Crystal & System & Theory & Remark & Core-level C 1s binding-energy shift (relative to C bonded to 2 C and S in gaseous PhSH) [eV] & Initial-state part of the C 1s shift (relative to C bonded to 2 C and S in gaseous PhSH) [eV] & Final-state (screening) part of the C 1s shift (relative to C bonded to 2 C and S in gaseous PhSH) [eV] \\
\hline
CH3-functionalized a-SiO2 with 4.1 Si-CH3 sites per nm² & C atom (in a molecule with no bond to the surface; bonded to 2 C and S) of intact adsorbed PhSH, at a coverage of 0.69/nm² & r2SCAN ΔSCF on r2SCAN+rVV10 geometries & not checked against measurements; one small patch, and a learned potential made the glass & -1.04 & -0.25 & -0.79 \\